Computed values

the (001) CaSr8 surface in I4/mmm, #139 (d_slab = 5.9 Å) was studied in HSE06, where its calculated band gap equals 0.00 eV.
Within SOGGA, the (110) CuNi8 surface in I4/mmm, #139 (d_slab = 20.8 Å) is found to have a calculated band gap of 0.00 eV.
the (110) InRu2Ta surface in P4/mmm, #123 (d_slab = 9.0 Å) was studied in HSE06, where its calculated band gap equals 0.00 eV.
Within HSE06, Pd2Pt5Mg in I4/mmm, #139 is found to have a calculated band gap of 0.00 eV.
Within PBEsol, the (010) Ti2Te3 surface in C2/m, #12 (d_slab = 5.6 Å) is found to have a calculated band gap of 0.00 eV.
Within HSE06@PBE, the (001) surface of SiGe in C2/m (6.7 Å film, hydrogen-capped) (remark: doubtful: the cell's symmetry or starting geometry may have kept it from a lower structure) is found to have a calculated band gap of 2.40 eV. Measurements on Si0.5Ge0.5 (alloy, amorphous) find an optical gap of 1.43 eV (film, hydrogenated a-Si,Ge:H, about 50 at.% Ge, magnetron sputtered, Tauc plot).
Within PBEsol, RhAsSe in P2_13, #198 is found to have a calculated band gap of 0.90 eV.
Within BLYP, Pd8AuIn2 in Immm is found to have a calculated band gap of 0.00 eV.
The (010) surface of CaMg5Pt6 in Cmmm (19.1 Å film) was studied in HSE03, where its calculated band gap equals 0.00 eV.
Within HSE12s+SOC, Tc2Ca2SrBa3O12 in P-4, #81 (remark: doubtful: the run may have ended in a false, metastable or unconverged electronic or spin state) is found to have a calculated band gap of 0.00 eV.
Within HSE06, ordered Hg0.4Zn0.6S in Cm, #8 is found to have a calculated band gap of 1.66 eV.
the (11-20) NiRhTi2Sb2 surface in R3m, #160 (d_slab = 6.3 Å) was studied in LDA, where its calculated band gap equals 0.00 eV.
Within BEEF-vdW, MoPtNi2 in I-4m2 is found to have a calculated band gap of 0.00 eV.
Within HSE12s+SOC, the (100) surface of MgNiIn in Pnma (12.8 Å film) is found to have a calculated band gap of 0.00 eV.
Cu2SrBaSi2 in P-3m1, #164 was studied in SG4, where its calculated band gap equals 0.00 eV.
W3MoN4 in Pmn21 was studied in HISS, where its calculated band gap equals 0.00 eV.